First-principles data

When a film, in (10-10) orientation, of PtPd3Te4 (roughly 7 Å in thickness, outermost Te sites occupied by S) is calculated with DFT-LDA (remark: doubtful), the density of states within about 0.2 eV of the Fermi level is 0.726 states/eV per atom. When a film, in (100) orientation, of WTa (around 10 Å in thickness) is calculated with RPBE, the density of states within about 0.2 eV of the Fermi level is 1.228 states/eV per atom. When CeCuBi (F-43m) is calculated with PBE+D4 (remark: doubtful), the density of states within about 0.2 eV of the Fermi level is 2.502 states/eV per atom and the spin polarisation near the Fermi level is 67.08 %. We ran GGA-PBEsol on the (001) rutile tungsten dioxide surface (t_film = 6.7 Å) (remark: doubtful) and found that its density of states within about 0.2 eV of the Fermi level is 0.149 states/eV per atom.